First-principles data

compound & space group & system & method & remark & result \\
\hline
wurtzite AlN & - & vacancy–Zr defect pair (V_N–Zr_Al), charge -2, atom: N with 3 Al at 1.85 to 1.88 Å and 1 Zr at 2.22 Å, 2.2 Å from the defect & PBEsol ΔSCF on r²SCAN geometries & such values missed their lab check & N 1s core-level shift (CLS) referenced to the ideal bulk crystal -1.30 eV \\
wurtzite GaN & P6_3mc & Rh in an interstitial position, charge +3, atom: N with 4 Ga at 2.01 to 2.05 Å and 1 Rh at 2.21 Å, 2.2 Å from the defect & PBEsol ΔSCF on r²SCAN geometries & such values missed their lab check & N 1s core-level shift (CLS) referenced to the ideal bulk crystal 1.67 eV \\
Si3N4 on the polar faces of Al0.25Ga0.75N & - & N atom (bonded to 1 Al at 1.89 Å and 3 Ga at 1.93 to 1.98 Å; 3.9 Å from the defect's centre; 1.4 Å into the Al0.25Ga0.75N from the interface at the metal face (0001) of Al0.25Ga0.75N) at interstitial H (charge -1; 2.6 Å into the Al0.25Ga0.75N from the interface at the metal face (0001) of Al0.25Ga0.75N) in a stack & PBEsol ΔSCF on HSE06 geometries & atoms' shifts narrowly missed their lab check; one small model of the interface & ΔBE(N 1s) vs. the interior average of defect-free Al0.25Ga0.75N -0.45 eV; initial-state contribution to the N 1s core-level shift relative to the mean line position inside defect-free Al0.25Ga0.75N -0.49 eV; core-hole relaxation part of the N 1s chemical shift with respect to the mean line inside the defect-free Al0.25Ga0.75N 0.04 eV \\
SiO2/Si3N4 & - & N atom (bonded to 3 Si at 1.72 to 1.74 Å; 2.5 Å from the defect's centre; 3.2 Å into the amorphous Si3N4 from the interface) at an N dangling bond (backed by two Si) with Se in place of the N (charge 0; 5.6 Å into the amorphous Si3N4 from the interface) in a stack & PBEsol ΔSCF on HSE06 geometries & atoms' shifts narrowly missed their lab check; one small model of the interface & N 1s chemical shift from the average binding energy in the bulk-like region of the amorphous Si3N4 in the absence of the defect -0.42 eV; initial-state component of the N 1s binding-energy shift, referenced to the average peak position inside the pristine a-Si3N4 -0.49 eV; N 1s final-state shift, referenced to the mean peak position in the interior of the pristine amorphous Si3N4 0.07 eV \\
hydroxylated anatase TiO2(001), with 4.7 terminal OH per nm² & - & N atom (in C11H24N3Zr; bonded to 2 C and Zr; N-C 1.44 to 1.45 Å, N-Zr 2.11 Å) of reacted ZrCp(NMe2)3 (turned into C11H24N3Zr (with H from the slab, on O)), coverage 0.78 per nm² & PBEsol ΔSCF on r²SCAN+rVV10 geometries & not checked against measurements; the real surface's full reconstruction is left out; other products may be lower & N 1s CLS relative to gas-phase ZrCp(NMe2)3 reference (N bonded to 2 C and Zr, mean over 3 atoms) -0.37 eV \\
hydroxylated monoclinic HfO2(001), with 7.6 bridging OH per nm² & - & N atom (in C11H24HfN3; bonded to 2 C and Hf; accepting an H bond from O) of reacted HfCp(NMe2)3 (turned into C11H24HfN3 (with H from the slab, on Hf and O)), coverage 0.95 per nm² & HSE06 ΔSCF on r²SCAN+rVV10 geometries & not checked against measurements; other products may be lower & N 1s binding-energy shift relative to gas-phase HfCp(NMe2)3 (N bonded to 2 C and Hf), averaged over 3 atoms of this kind 0.59 eV \\
Si2N2O film on the Si(001) substrate & - & N atom (bonded to 4 Si at 1.84 to 1.88 Å; 1.8 Å from the defect's centre; 2.9 Å into the amorphous Si2N2O from the interface) at a Si dangling bond (backed by two N and one O) (charge +1; 3.6 Å into the amorphous Si2N2O from the interface) in a stack & PBEsol ΔSCF on HSE06 geometries & atoms' shifts narrowly missed their lab check; one small model of the interface & N 1s core-level shift (CLS) referenced to the same atom in the defect-free cell 1.88 eV; N 1s initial-state shift referenced to the same atom without the defect 2.01 eV; final-state relaxation contribution to the N 1s BE shift vs. the same atom with no defect -0.13 eV \\
dried amorphous SiO2 surface with strained, exposed Si and a free OH density of 1.4 nm⁻² & - & N atom (bonded to 2 C and Si) of intact adsorbed SiH2(NEt2)2, adsorbate coverage of 0.69 per nm² & HSE06 ΔSCF on r²SCAN+rVV10 geometries & not checked against measurements; one small patch, and a learned potential made the glass; the surface is metastable, as it has a lower form; at best metastable, as a reacted form is lower & N 1s core-level shift (CLS) vs. N bonded to 2 C and Si in gas-phase BDEAS 1.12 eV \\
bare a-InGaZnO4 & - & N atom (bonded to 2 C and Ta, and to Ga of the surface) of intact adsorbed Ta(NMe2)5, adsorbate coverage of 0.86 per nm² & r²SCAN ΔSCF on r²SCAN+rVV10 geometries & not checked against measurements; one small patch, and a learned potential made the glass; partly dissociated, with a bond stretched by over 18%; at best metastable, as a reacted form is lower; a bond of the surface opens & N 1s core-level shift referenced to N with 2 C neighbours and one Ta neighbour in Ta(NMe2)5 vapour, averaged over 5 such atoms 1.31 eV; initial-state component of the N 1s core-level shift (CLS) with respect to N bonded to 2 C and Ta in the free Ta(NMe2)5 molecule, averaged over the 5 such atoms 2.29 eV; ΔBE_FS(N 1s) vs. N bonded to 2 C and Ta in gas-phase Ta(N(CH3)2)5, averaged over 5 such atoms -0.98 eV \\
SiO2 on GaN(1-100) & - & N atom (bonded to 4 Ga at 1.92 to 1.99 Å; 3.3 Å from the defect's centre; 3.5 Å into the GaN from the interface) at an N vacancy (charge -1; 4.4 Å into the GaN from the interface) in a stack & HSE06 ΔSCF & atoms' shifts narrowly missed their lab check; one small model of the interface & ΔBE(N 1s) vs. the interior average of defect-free GaN -0.67 eV \\
bare monoclinic ZrO2(-111) & - & N atom (bonded to 2 C and Ti, and to Zr of the surface; one of 2 alike) of intact adsorbed Ti(NMe2)4, coverage 0.75 per nm² & r²SCAN ΔSCF on r²SCAN+rVV10 geometries & not checked against measurements & N 1s XPS chemical shift vs. N bonded to 2 C and Ti in gas-phase Ti[N(CH3)2]4 -0.20 eV; initial-state part of the N 1s shift (relative to N bonded to 2 C and Ti in gaseous Ti(NMe2)4) 0.84 eV; final-state (screening) part of the N 1s shift (relative to N bonded to 2 C and Ti in gaseous Ti(NMe2)4) -1.04 eV \\
Ru(0001), with a quarter layer of O in hcp hollows (2×2) & - & N atom (bonded to H and 2 C, and to Ru of the surface; donating an H bond to O) of intact adsorbed HNEt2, coverage 0.99 per nm² & RPBE ΔSCF on r²SCAN+rVV10 geometries & not checked against measurements & core-level N 1s binding-energy shift (relative to N bonded to H and 2 C in gaseous HNEt2, after adding the adsorbate-free surface's work function) -0.06 eV \\